Calculated properties

Cu2HgSnTe4 in Fmm2 | BEEF-vdW | volume per atom: 32.2 Å^3/atom